Simulation summary

Task: estimate the r²SCAN+rVV10//rev-vdW-DF2 result for the reaction Ru(acac)3* → Ru(acac)2* + acac* on Al-terminated RuAl(100) precovered with 1.9 CH3CH(CH2)CH3 per nm² (1.61 nm² cell, acac: acetylacetonate) (remark: the same calculation in rev-vdW-DF2 missed its lab check on clean surfaces' barriers; a lower path may have been missed; any barrier to entering the layer is left out; no saddle, and the path may rise further).
Answer: energy of the proposed path's top relative to the gas-phase reactant -2.92 eV

Q: What does RPBE//rev-vdW-DF2 give for the elementary step Si₃H₈* → SiH₃SiH₂* + SiH₃* over the Si termination of Mo₃Si(110) in the presence of preadsorbed oxygen (17.0 atoms/nm²) (slab area 1.35 × 10⁻¹⁴ cm² per cell) (remark: the layer has a lower arrangement that the search missed; the surface itself rearranges; the program warned about an electronic state; counts from the reactant's rearranged layer; the top may be too high, as its layer is in a higher form than the reactant's; the search may have missed a lower arrangement of the layer; may include a further rebuilding of the surface; no saddle, and the path may rise further)?
A: The energy of the proposed path's top relative to the gas-phase reactant is 3.59 eV.

Q: What does rev-vdW-DF2 give for the elementary step Al(CH₃)₃* → Al(CH₃)₂* + CH₃* on Ru(0001) at an F precoverage of 11.8 nm⁻² (slab area 1.02 × 10⁻¹⁴ cm² per cell) (remark: this method missed its lab check on clean surfaces' barriers; any barrier to entering the layer is left out; no saddle, as the path falls straight to the products; the top lies below the separated reactants or products)?
A: The energy of the proposed path's top relative to the gas-phase reactant is -1.80 eV.